optB86b-vdW gives a bilayer of MoSSe (S-Mo-Se from the bottom) midway between AbA BaB and AbA CbC stacking (site order: bottom to top, uppercase = anion) (remark: not checked against measurements; sensitive to the choice of valence shells) an E − E(AbA BaB) of 22.10 meV per unit cell and an interlayer gap Δz between the interfacial atomic planes of 3.245 Å.
RPA@PBEsol on r²SCAN+rVV10 geometries predicts that an antiparallel bilayer of WSe2 in AbA CbC stacking (site order: bottom to top, uppercase = anion) (remark: not checked against measurements; sensitive to the layer spacing, which this method didn't relax) has an E − E(AbA BaB) of 23.86 meV per unit cell.
r²SCAN+rVV10 gives an antiparallel bilayer of H-WTe2 on H-MoTe2 with its upper layer shifted 5/6 of the cell's long diagonal from AbA AcA stacking (sites lettered from the bottom, anions in capitals, strained to a common lattice, AbA BaB is at 1/3) (remark: not checked against measurements) an E − E(AbA BaB) of 68.21 meV per unit cell, an interlayer gap Δz between the interfacial atomic planes of 4.005 Å and an electrostatic potential of the top vacuum region relative to the bottom one of 24.2 mV.
r²SCAN+rVV10 predicts that a bilayer of H-MoSTe (S-Mo-Te from the bottom) on WSe2 midway between AbA BaB and AbA CbC stacking (stacking listed bottom to top, anions in uppercase, layers strained to a common in-plane lattice constant) (remark: not checked against measurements) has an E − E(AbA BaB) of 19.12 meV per unit cell, an interlayer gap Δz between the interfacial atomic planes of 3.256 Å and an electrostatic potential of the top vacuum region relative to the bottom one of 1410.1 mV.
DFT-LDA predicts that the H-MoSTe-on-MoSe₂ bilayer (AbA CbC, upper layer Te-Mo-S from the interface outward) (stacking listed bottom to top, anions in uppercase, layers strained to a common in-plane lattice constant) (remark: not checked against measurements) has an E − E(AbA BaB) of 52.61 meV per unit cell, an interlayer gap Δz between the interfacial atomic planes of 3.477 Å, an electrostatic potential of the top vacuum region relative to the bottom one of -1236.6 mV, an interlayer shear mode (SM) frequency for rigid layers of 7.7 cm^-1 and a wavenumber of the rigid-layer breathing mode of 24.4 cm^-1.
DFT-LDA predicts that a bilayer of H-WSTe (S-W-Te from the bottom) on WSe2 in AbA AcA stacking (stacking listed bottom to top, anions in uppercase, layers strained to a common in-plane lattice constant) (remark: not checked against measurements) has an E − E(AbA BaB) of 70.83 meV per unit cell, an interlayer gap Δz between the interfacial atomic planes of 3.654 Å and an electrostatic potential of the top vacuum region relative to the bottom one of 1328.8 mV.
RPA@PBEsol on r²SCAN+rVV10 geometries gives a bilayer of WSSe (Se-W-S from the bottom) on WSe2 in AbA CbC stacking (sites lettered from the bottom, anions in capitals, strained to a common lattice) (remark: not checked against measurements; sensitive to the layer spacing, which this method didn't relax) an E − E(AbA BaB) of 25.38 meV per unit cell.
rev-vdW-DF2 predicts that a bilayer of WSSe (S-W-Se from the bottom) in AbA CbC stacking (site order: bottom to top, uppercase = anion) (remark: not checked against measurements; sensitive to the choice of valence shells) has an E − E(AbA BaB) of 22.57 meV per unit cell and an interlayer gap Δz between the interfacial atomic planes of 3.208 Å.